Calculated properties

Formula & Case & Method & Remark & log₁₀ of the Cu(111)-to-bare HfO$_2$ uptake rate ratio at 150 °C & log₁₀ of the Cu(111)-to-bare HfO$_2$ uptake rate ratio at 250 °C & log₁₀ of the Cu(111)-to-bare HfO$_2$ uptake rate ratio at 350 °C \\
\hline
uncovered Cu(111) versus uncovered amorphous HfO$_2$ & initial uptake of (cyclopentadienyl)tris(dimethylamido)hafnium with no inhibitor, P$_{prec}$ = 10 Pa & transition-state theory on r²SCAN+rVV10 (no better than guessing on published processes) & this method missed its lab check on sticking probabilities; first steps on ideal surfaces, not a film's selectivity; one patch of a glass that a learned potential made; this approach missed its lab check on selectivity; uptake on Cu(111) may be too high; uptake on bare HfO2 may be too high & 0.0 & -0.1 & -0.8 \\